Simulation summary

Task: estimate the HSE03 result for the (110) surface of Mg2ZnN2 (space group I4/mmm) (8.8 Å film).
Answer: calculated band gap 1.6 eV

Task: estimate the DFT (r2SCAN) result for a phosphorus-for-nitrogen substitution (P_N) in Zr2InN (space group P6_3/mmc, no. 194) (with 25% phosphorus).
Answer: lattice constant a 3.369 Å, lattice constant c 14.99 Å, mean distance from the doped site to its 6 nearest neighbours 2.503 Å and change in volume per atom 5.371 %